DFT results

Compound; Symmetry; System; Method; Remark; Result; measured
HgMg2S6Zn3; No. 156; -; SevenNet-l3i5 (machine-learned potential); -; lowest zone-centre optic mode frequency (negative when imaginary) 26.24 cm⁻¹; -
La2O5SrZn; No. 140; -; DFT (r2SCAN); -; static k value 58; -
ordered HgSe0.5Te0.5; No. 122; fixed Cd2SeTe cell; DFT (r2SCAN); -; lowest zone-centre optic mode frequency (negative when imaginary) 10.96 cm⁻¹; -
PbS3Se2Zn4; No. 12; -; DFT (r2SCAN); -; hole effective mass (harmonic mean over directions) 0.341 m_e; -
Hf3MoSi2; No. 65; -; PET-OMAD-S (machine-learned potential); without LO-TO splitting; top zone-centre optical mode 336 cm⁻¹; -
hexagonal GeMn3; No. 194; (11-20) plane strained biaxially by -2.4%; r2SCAN+rVV10; -; "electronic density of states near the Fermi level (within about 0.2 eV) 0.600 states/eV per atom; near-EF spin polarization -8.89 %; maximum site-projected spin moment 3.421 Bohr magnetons"; unstrained GeMn3 (D0_19, P63/mmc): ordered moment = 2.4 μB (for Mn, 77 K, composition Mn3.4Ge)
Ni3Pt; No. 166; -; hybrid DFT (HSE06); -; "electronic density of states near the Fermi level (within about 0.4 eV) 0.454 states/eV per atom; near-EF spin polarization -63.39 %; maximum site-projected spin moment 1.236 Bohr magnetons"; -
Ag2CaGeS4; No. 23; +1.5% [100] uniaxial strain, lateral dimensions fixed; DFT (r2SCAN); without LO-TO splitting; top zone-centre optical mode 382 cm⁻¹; -